First-principles data

With DFT (PBEsol), we obtain for tetragonal NbPt3 intermetallic (I4/mmm) a density of states within about 0.4 eV of the Fermi level of 0.556 states/eV per atom.
With PET-OMat-S (machine-learned potential), we obtain for monoclinic ordered Li0.5Na0.5Ta0.5Nb0.5Se3 (Cm) (superlattice with a 1 + 1 repeat) a volume of 35.7 Å³ per atom.
Calculations on rhombohedral potassium erbium oxide (KErO2) (R-3m) with DFT-LDA yield a magnetic moment of 0.75 μB per atom.
With WC, we obtain for TiPdAu (Cmmm) (1 + 1 superlattice) a density of states within about 0.4 eV of the Fermi level of 0.543 states/eV per atom.
With SCAN+rVV10, we obtain for hexagonal Cu6InSn intermetallic (P-6m2) (superlattice with a 1 + 1 repeat) a density of states within about 0.4 eV of the Fermi level of 0.285 states/eV per atom.
Calculations on tetragonal ordered PdAl0.5Ga0.5 (P4/mmm) (superlattice with a 1 + 1 repeat) with rev-vdW-DF2 yield a density of states within about 0.4 eV of the Fermi level of 0.372 states/eV per atom, a shear modulus (Hill average) of 30.64 GPa, a Young's modulus (Hill average) of 85.77 GPa, a Poisson's ratio (Hill average) of 0.400, a longitudinal speed of sound in a polycrystal of 4.588 km/s and a transverse speed of sound in a polycrystal of 1.875 km/s.
Calculations on hexagonal ordered NbTaAl0.5Ga0.5 (P-6m2) (superlattice with a 1 + 1 repeat) with r2SCAN+rVV10 yield a computed band gap of 0.00 eV.
Calculations on rhombohedral PtAuAg2 intermetallic (R-3m) (superlattice with a 1 + 1 repeat) with vdW-DF3-opt1 yield a formation energy of -0.05 eV per atom.